{"compound": "gas-phase WO₂Cl₂ + Al(C₂H₅)₃ ligand-exchange product complex before dissociation into WO₂(C₂H₅)Cl and Al(C₂H₅)₂Cl", "system": "multiplicity: singlet", "method": "ωB97X-D3(BJ)", "d(Al–Cl) for the bond formed by the reaction [Å]": 2.29, "MBO of the Al–Cl bond that forms in the reaction": 0.63}
{"compound": "amorphous As2Se3", "system": "one CH4 molecule, at one cell's bottleneck, centred 1.76 Å from the nearest atom of the undisturbed glass, closest contact H to As 2.49 Å", "method": "r²SCAN+rVV10", "remark": "not checked against measurements; a learned potential made the glass; one of the path's saddles is unconfirmed, so the barrier may be too low; a lower path may be missing", "activation energy for permeation, from the gas phase to the top of the easiest path through the glass [eV]": 1.08, "diffusion barrier (highest point on the lowest-barrier path through the glass, relative to the lowest-energy site) [eV]": 1.13, "ZPE correction to the activation energy of permeation [eV]": 0.07}
{"compound": "reaction [ScCl(H₂O)₅]²⁺ ⇌ [ScCl(OH)(H₂O)₄]⁺ + H⁺ in aqueous solution", "method": "ωB97M-V/SMD//B3LYP-D4 with no outer waters and a literature proton hydration energy", "remark": "this method missed its lab check; the method's mean absolute error on like measurements is 4.1 log units", "−log K_a at 25 °C": -1.0, "standard Gibbs free energy of reaction at 25 °C [kJ mol⁻¹]": -5.5}
{"compound": "Si on C's site near the interface of Al2O3 on 4H-SiC(0001)", "system": "3.2 Å into the 4H-SiC from interface 2, the C face, (000-1), of 4H-SiC against Al2O3, at a site bonded to 4 Si", "method": "HSE06", "remark": "one site in one model; a metastable level; this method missed its lab check; includes rebonding", "optical transition level for charge -1 → 0 above E_V of 4H-SiC [eV]": 1.15, "E_rel (q: -1 → 0, after the vertical transition) [eV]": 1.79, "ΔQ = (Σ m_i ΔR_i²)^½ between charge states 0 and -1 [amu^½ Å]": 9.0}